Computed values

pyrite-type palladium diselenide, Se<sub>Pd</sub><sup>0</sup>, 24-atom cell | PBE | average outward displacement of the defect's nearest neighbors 0.146 Å | largest atomic shift in the host crystal 0.147 Å
ordered InP<sub>0.5</sub>Sb<sub>0.5</sub> (No. 156), V<sub>In</sub><sup>0</sup> (next to 3 P and 1 Sb), 36-atom cell | PBE | average outward displacement of the defect's nearest neighbors -0.204 Å | largest atomic shift in the host crystal 0.529 Å
K2TaNbO6 (Pm), neutral O vacancy (site 5 of 5), 30-atom cell | PBEsol | average outward displacement of the defect's nearest neighbors 0.154 Å | largest atomic shift in the host crystal 0.192 Å
Heusler TiFe2Sn (Fm-3m), neutral Sn vacancy, 32-atom cell | r2SCAN | average outward displacement of the defect's nearest neighbors -0.432 Å | largest atomic shift in the host crystal 0.432 Å
CoAl2O4 (Fd-3m), neutral O vacancy, 28-atom cell | LDA | average outward displacement of the defect's nearest neighbors -0.050 Å | largest atomic shift in the host crystal 0.271 Å
MgZnGe<sub>4</sub>O<sub>10</sub> (No. 38), Zn<sub>Ge</sub><sup>0</sup> (site 2 of 2), 48-atom cell | r2SCAN | average outward displacement of the defect's nearest neighbors 0.115 Å | largest atomic shift in the host crystal 0.309 Å
Li<sub>8</sub>P<sub>2</sub>BrCl (No. 10), Cl<sub>P</sub><sup>0</sup> (site 2 of 2), 24-atom cell | PBEsol | average outward displacement of the defect's nearest neighbors 0.259 Å | largest atomic shift in the host crystal 0.772 Å
LiSrTiH<sub>6</sub> (No. 216), V<sub>Li</sub><sup>0</sup>, 36-atom cell | PBEsol | average outward displacement of the defect's nearest neighbors 0.027 Å | largest atomic shift in the host crystal 0.149 Å
GeSi<sub>2</sub>C<sub>2</sub>Sn (No. 156), V<sub>Sn</sub><sup>0</sup>, 24-atom cell | PBE | average outward displacement of the defect's nearest neighbors 0.044 Å | largest atomic shift in the host crystal 0.513 Å
Sn<sub>2</sub>S<sub>2</sub>SeTe (No. 1), Se<sub>Sn</sub><sup>0</sup> (site 3 of 4), 24-atom cell | rVV10 | average outward displacement of the defect's nearest neighbors 0.005 Å | largest atomic shift in the host crystal 0.099 Å
TiTaN2 (P-3m1), neutral N vacancy, 36-atom cell | PBE | average outward displacement of the defect's nearest neighbors 0.050 Å | largest atomic shift in the host crystal 0.087 Å
Cs<sub>3</sub>SbAsI<sub>9</sub> (No. 156), V<sub>Cs</sub><sup>0</sup> (site 1 of 3), 28-atom cell | PBE | average outward displacement of the defect's nearest neighbors 0.008 Å | largest atomic shift in the host crystal 0.200 Å
La2SbBi (R-3m), neutral La vacancy, 28-atom cell | PBEsol | average outward displacement of the defect's nearest neighbors -0.003 Å | largest atomic shift in the host crystal 0.048 Å
Ge3Si5 (P3m1), neutral Si vacancy (site 4 of 5), 32-atom cell | PBEsol | average outward displacement of the defect's nearest neighbors 0.386 Å | largest atomic shift in the host crystal 0.691 Å
WMoGe2Si2 (P4mm), neutral W vacancy, 24-atom cell | PBEsol | average outward displacement of the defect's nearest neighbors -0.038 Å | largest atomic shift in the host crystal 0.073 Å
Ga2AlNP2 (Imm2), neutral N vacancy, 30-atom cell | PBEsol | average outward displacement of the defect's nearest neighbors 0.106 Å | largest atomic shift in the host crystal 0.311 Å